When CaSrN (No. 160) is calculated with r2SCAN meta-GGA, the bulk elastic modulus is 31 GPa. We ran r2SCAN meta-GGA on ZnPt10Mn4Ge (001) (No. 10) and found that its WF is 5.01 eV. When PbY2O (No. 122) is calculated with r2SCAN meta-GGA, the shear modulus μ is 28 GPa and the Young's modulus of elasticity is 73 GPa. We ran HSE06 hybrid DFT on wurtzite-stannite ZnCu2GeS4 (No. 31) and found that its E_form is -0.58 eV atom⁻¹. When Ti3SiN (131) (No. 63) is calculated with r2SCAN meta-GGA, the surface energy is 2.27 J/m². When interstitial O in Y3InN (Pm-3m) is calculated with r2SCAN meta-GGA, the binding energy (BE) of one additional O atom is 4.11 eV, the volume occupied by a single inserted O atom is 6.7 Å^3 and the change in total magnetization of the cell upon insertion of one O atom is 0.00 μ_B. We ran r2SCAN meta-GGA on InNi2BiO6 (No. 146) and found that its shear modulus μ is 73 GPa and its Young's modulus of elasticity is 190 GPa. We ran RPBE on the (0001) surface of Zr2Mn3Ni (R-3m) (slab: large) and found that its RPBE adsorption energy of H is -0.68 eV, its RPBE adsorption energy of N is -1.92 eV and its RPBE adsorption energy of H relative to that of N is 1.24 eV. When beta-LaSc3B4O12 is calculated with HSE06 hybrid DFT (remark: without LO-TO splitting), the highest optical phonon frequency at Γ is 1316 1/cm. When MgBa2Li3Sb4 (No. 115) is calculated with r²SCAN+rVV10 (remark: the magnetic order is undecided), the magnetization M is 0.08 Bohr magnetons per atom. When GeSe2 (P42/nmc) is calculated with r²SCAN+rVV10, the atomic volume is 25.6 A^3/atom. We ran r²SCAN+rVV10 on C6H4O4N2 (P-1) and found that its E_form is -0.48 eV atom⁻¹.